Computed values

1. Cs2NaTiF6 (space group Fm-3m), neutral F vacancy, 30-atom cell, from the pure elements: PBEsol formation energy 6.0 eV
2. monoclinic AgAuCuSn (001) (space group P2_1/m, no. 11), 10.4 Å thick: r2SCAN density of states within about 0.2 eV of the Fermi level 0.294 states/eV per atom
3. orthorhombic LaHfNO2 (space group I2_12_12_1, no. 24), C-for-N substitution, 1/6 substitution: PBEsol (remark: doubtful: the moment doesn't fit the electron count, so bands are partly filled on this k-mesh) net spin moment of the cell 0.625 μB, largest spin moment on one atom 0.275 μB
4. tetragonal Ca2ScAg3 (space group P4/mmm, no. 123): HSE12s density of states within about 0.4 eV of the Fermi level 0.619 states/eV per atom, shear modulus (Hill average) 16.37 GPa, Young's modulus (Hill average) 43.66 GPa, elastic constant C11 58.86 GPa, elastic constant C12 39.88 GPa, elastic constant C13 31.27 GPa
5. tetragonal SrPdSn3 (space group I4mm, no. 107), neutral missing Sn atom (9-fold site), 25-atom supercell, referenced to the pure elements: optB86b-vdW (remark: doubtful: it includes the strain energy of another functional's geometry) formation energy 1.3 eV
6. tetragonal Pd5Ag4Zn (110) (space group P4/mmm, no. 123), 8.0 Å thick: PBEsol (remark: doubtful) density of states within about 0.2 eV of the Fermi level 0.400 states/eV per atom
7. triclinic In6N2PAs3 (space group P1, no. 1), neutral missing N atom (site 2 of 2), supercell of 24 atoms: r2SCAN calculated gap between filled and empty levels 0.000 eV
8. tetragonal RuNiCuAl2 (100) (space group I4mm, no. 107), 8.9 Å thick: PBEsol surface energy 2.5 J/m²
9. inverse spinel magnesium indate (space group Imma, no. 74), Cu-for-Mg substitution, 1/4 substitution: r2SCAN net spin moment of the cell 1.015 μB, largest spin moment on one atom 0.689 μB
10. monoclinic Ru3Pt2Ag (010) (space group Cm, no. 8), 8.1 Å thick: PET-OMat-S (machine-learned potential) surface energy 2.1 J/m²
11. In2GaAlAs4 (space group R3m): PBEsol+D3(BJ) calculated gap between filled and empty levels 0.000 eV
12. monoclinic Sn3S4Se2 (space group C2/m, no. 12): rev-vdW-DF2 (remark: doubtful) mean electron effective mass 0.35 electron masses
13. Zn2TiO4 (space group P4322), Ga substituting for Ti, 1 in 4: SCAN+rVV10 (remark: doubtful: it includes the strain energy of another functional's geometry) substitution energy 5.7 eV
14. tetragonal MgNbPt2 (110) (space group P4/mmm, no. 123), 10.1 Å thick: optB88-vdW calculated band gap 0.0 eV
15. trigonal Sc4C2F3 (space group P-3m1, no. 164), free-standing 2D crystal, thickness of 2 layers: LDA work function 4.2 eV
16. monoclinic NiC4N2H8O4 (space group C2/m, no. 12), free-standing 2D crystal, thickness of 2 layers: vdW-DF2 largest spin moment on one atom 1.563 μB